Simulation summary

At the r²SCAN level, cubic indium arsenide (F-43m) (in tension along [110], other stresses relaxed) shows a distance between the In-As neighbours that the load stretches most (at 0% tensile strain) of 2.646 Å, a distance between the In-As neighbours that the load stretches most (at 1% tensile strain) of 2.653 Å, a distance between the In-As neighbours that the load stretches most (at 2.5% tensile strain) of 2.664 Å, a distance between the In-As neighbours that the load stretches most (at 5% tensile strain) of 2.685 Å, a distance between the In-As neighbours that the load stretches most (at 7.5% tensile strain) of 2.709 Å and a distance between the In-As neighbours that the load stretches most (at 10% tensile strain) of 2.733 Å.